When C on N's site next to Ge on Al's site in wurtzite AlN (space group P63mc) (charge +1, spin 1/2, about Cs symmetry, nucleus: Al with 4 N at 1.88 to 1.93 Å, 4.81 Å from the atom with the most spin) is calculated with PBEsol on HSE06 geometries (remark: the isotropic part lacks core polarization), the isotropic ²⁷Al hyperfine coupling a is 2.50 MHz and the axial ²⁷Al hyperfine coupling b (A∥ = a + 2b) is 1.55 MHz.